First-principles data

| Formula | Symmetry | System | Method | Result |
|---|---|---|---|---|
| LiAl7As6S2 | No. 26 | - | r2SCAN+rVV10 | incompressibility 66 GPa |
| Rb2K4Mg3Si3Te6Se6 | No. 35 | - | DD-RSH-CAM | bandgap calculated with the DD-RSH-CAM functional 3.16 eV |
| KBeVO4 | No. 82 | (101) surface plane | r²SCAN | surface energy σ 0.53 J/m^2 |
| Be11RhSe12 | No. 5 | - | r2SCANh | net spin moment 0.00 μB per atom |